We ran DFT-PBEsol on cubic LaAu4Ag (#216) and found that its K0 is 127 GPa.

We ran DFT-r2SCAN on Zr6NiIn2 (P-62m) and found that its formation enthalpy is -0.33 eV/atom.

When YAgGa (C2/m) is calculated with DFT-HSE06, the K0 is 79 GPa.

We ran B3PW91 on orthorhombic UO2Br (#63) ([100] axis strained uniaxially by +2.4%) and found that its maximum spin magnetic moment on a single atom is 1.078 μ_B.

We ran DFT-HSE06 on ReWCr10 (P-1) and found that its computed bandgap is 0.00 eV.

We ran RS-DDH on triclinic C7H7IN2O (#2) and found that its computed minimum direct energy gap is 4.112 eV.

We ran DFT-PBEsol on orthorhombic LiNi5 (#65) and found that its electronic DOS in a window of about ±0.2 eV centered on the Fermi energy is 1.238 states/eV per atom, its near-EF spin polarization is -68.11 %, its maximum spin magnetic moment on a single atom is 0.526 μ_B and its relative total energy (P-62m phase taken as zero) is -0.68 meV per atom.

We ran MACE-MPA-0 (machine-learned potential) on tetragonal ordered Fe3Sn0.5Si0.5 (#123) and found that its lowest optical phonon frequency at Γ (imaginary shown as negative) is 117.0 cm⁻¹.

When monoclinic TaPdTe4 (#8) ((100)-plane biaxial strain: +1%, cell clamped out of plane) is calculated with r²SCAN+rVV10, the electronic DOS in a window of about ±0.2 eV centered on the Fermi energy is 0.548 states/eV per atom, the strain-induced change in total energy is 1.971 meV per atom and the mean biaxial stress (tension positive) is 1.164 GPa.

We ran r²SCAN-L on Al3Se4 (R-3m) and found that its electronic DOS in a window of about ±0.2 eV centered on the Fermi energy is 0.178 states/eV per atom.

When monoclinic ordered CaHf0.25Zr0.75S3 (#6) is calculated with DFT (LDA) (remark: doubtful: it includes the strain energy of another functional's geometry), the formation enthalpy is -2.04 eV/atom.

We ran rVV10 on trigonal MoTaSeTe3 (#156) and found that its atomic volume is 26.1 Å^3/atom.

We ran DFT-r2SCAN on cubic Cd3SbI3 (#221) and found that its Hill-averaged Poisson ratio is 0.307, its longitudinal wave velocity of the polycrystalline aggregate is 3.179 km s⁻¹, its polycrystalline shear wave velocity is 1.679 km s⁻¹ and its elastic-constant Debye temperature TD is 174.9 K.

We ran HSE06+D3(BJ) on trigonal ordered Hf0.75Zr0.25Se0.75Te1.25 (#156) and found that its atomic volume is 26.3 Å^3/atom.

When tetragonal TaCu8 (#139) is calculated with SevenNet-0 (machine-learned potential) (remark: without LO-TO splitting), the highest optical phonon frequency at Γ is 203 cm⁻¹.

When rhombohedral ordered BiSbSe1.5Te1.5 (#160) is calculated with r²SCAN+rVV10, the atomic volume is 31.0 Å^3/atom.